Computed values

According to HSE, HfMoN2 (space group No. 51) has a DOS within ~0.2 eV of E_F of 0.132 states/eV per atom. According to HSE, Sr2PdAgP2 (space group P-6m2) has a DOS within ~0.2 eV of E_F of 0.167 states/eV per atom.